Calculated properties

Compound	Space group	System	experiment	Method	Result
TlAlF₄	No. 127	-	TlAlF4 (phase not stated): density = 6.1 g/cm³	r2SCAN+rVV10	density 6.33 g/cm³; energy above competing phases -24 meV/atom; cohesive energy 4.90 eV/atom
matlockite-type SrClF	P4/nmm	-	-	r2SCAN+rVV10	density 4.05 g/cm³; energy above competing phases -63 meV/atom; cohesive energy 5.04 eV/atom
Ba₂₄CuMo₇O₄₈	No. 1	-	-	DFT (r2SCAN)	density 6.19 g/cm³; energy above competing phases 31 meV/atom; cohesive energy 5.55 eV/atom
YNb₃₁N₃₂	No. 221	-	-	DFT (r2SCAN)	density 8.19 g/cm³; energy above competing phases 229 meV/atom; cohesive energy 6.69 eV/atom; states at Fermi level 0.47 per eV per atom
YNb15C8	Cm	no spin	-	DFT (r2SCAN)	density 7.56 g/cm³; cohesive energy 7.24 eV/atom; states at Fermi level 0.473 per eV per atom
Hf₃InN	No. 221	-	-	DFT (r2SCAN)	density 12.50 g/cm³; energy above competing phases 165 meV/atom; cohesive energy 6.05 eV/atom; states at Fermi level 0.57 per eV per atom
Al₂SiS	No. 122	-	-	DFT (r2SCAN)	density 2.20 g/cm³; energy above competing phases 78 meV/atom; cohesive energy 4.14 eV/atom
BaPd₂Ga	No. 62	-	-	r2SCAN+rVV10	density 8.20 g/cm³; energy above competing phases 74 meV/atom; cohesive energy 4.19 eV/atom; states at Fermi level 0.46 per eV per atom
TiVC2	R-3m	-	-	DFT (r2SCAN)	density 5.39 g/cm³; energy above competing phases 25 meV/atom; cohesive energy 6.91 eV/atom; states at Fermi level 0.40 per eV per atom
Sc₃NiSi₂	No. 62	-	-	DFT (r2SCAN)	density 3.83 g/cm³; energy above competing phases 27 meV/atom; cohesive energy 5.14 eV/atom; states at Fermi level 0.51 per eV per atom
ThNiAl	No. 189	-	-	DFT (r2SCAN)	density 9.10 g/cm³; energy above competing phases -55 meV/atom; cohesive energy 5.33 eV/atom; states at Fermi level 0.37 per eV per atom
GdTaO₄	No. 13	-	-	r2SCAN+rVV10	density 8.90 g/cm³; energy above competing phases -67 meV/atom; cohesive energy 7.54 eV/atom